Calculated properties

According to PET-MAD-S 1.6+D3(BJ) (machine-learned potential), MgAl2Te4 in R-3m has an E_form of -0.67 eV per atom. According to optB88-vdW, InBAl3N5 in R3m, No. 160 (remark: doubtful: it includes the strain energy of another functional's geometry) has an E_form of -1.13 eV per atom. According to PET-OMAD-S (machine-learned potential), Cd2Zn4TeSSe4 in P1, No. 1 has an E_form of -0.60 eV per atom. At the DFT-PBEsol level, Na2LiRhCl6 in R3, No. 146 shows an E_form of -1.39 eV per atom. According to DFT (r2SCAN), CaMg3Ge8 in R-3m has an E_form of -0.17 eV per atom. At the SCAN level, MoIr in P4/mmm, No. 123 shows an E_form of -0.40 eV per atom. At the hybrid DFT (HSE06) level, EuVNiAs2 in I-4m2, No. 119 (remark: doubtful: it includes the strain energy of another functional's geometry) shows an E_form of -0.89 eV per atom. According to SevenNet-0 (machine-learned potential), Mg3Te2Se in Immm, No. 71 has an E_form of -0.94 eV per atom. According to SevenNet-l3i5 (machine-learned potential), LaAgOSe in P4/nmm, No. 129 has an E_form of -2.02 eV per atom. At the PET-OMat-S (machine-learned potential) level, ordered BeGeP0.5As0.5Bi in P1, No. 1 shows an E_form of 0.05 eV per atom. At the DFT-PBEsol level, Rb2AcYTe2S2 in P2/m, No. 10 shows an E_form of -1.61 eV per atom. At the DFT (LDA) level, Sr2Ir3Au in R-3m, No. 166 (remark: doubtful: it includes the strain energy of another functional's geometry) shows an E_form of -0.30 eV per atom. According to DFT-PBEsol, LaBN2 in R-3m, No. 166 has an E_form of -1.33 eV per atom. At the DFT (r2SCAN) level, InMgF3 in Pm-3m, No. 221 shows an E_form of -2.99 eV per atom. At the DFT (r2SCAN) level, Mg3HfZr2Ir3Al3 in Imm2, No. 44 shows an E_form of -0.72 eV per atom. At the PET-OMAD-S (machine-learned potential) level, TiPd2In in Fm-3m, No. 225 shows an E_form of -0.60 eV per atom.